Simulation summary

CsSe2Y3Zn4 (R-3m, No. 166)
functional: r2SCAN, from the Fermi surface
mean plasma frequency: 2.23 eV